Simulation summary

1. α-quartz SiO2, Va_O-Sn_Si associate, defect charge +1, electron spin 1/2, point symmetry ~C1: r2SCAN on HSE06 geometries (remark: this charge is never the stable one) net unpaired spin on all oxygen atoms combined 0.37 electrons, net unpaired spin on all silicon atoms combined 0.02 electrons, net unpaired spin on all tin atoms combined 0.61 electrons
2. monoclinic ZrO2 in P2_1/c, no. 14, Va_Zr-Va_O associate, net charge -3, electron spin 1/2, host O site with 3 bonds to Zr averaging 2.09 Å, symmetry close to C1: PBEsol on HSE06 geometries net unpaired spin on all oxygen atoms combined 0.29 electrons, net unpaired spin on all zirconium atoms combined 0.71 electrons
3. zincite (ZnO), Va_Zn-Si_Zn associate, defect charge +1, electron spin 1/2, point symmetry ~C1: r2SCAN on HSE06 geometries net unpaired spin on all oxygen atoms combined 0.92 electrons, net unpaired spin on all silicon atoms combined 0.00 electrons, net unpaired spin on all zinc atoms combined 0.08 electrons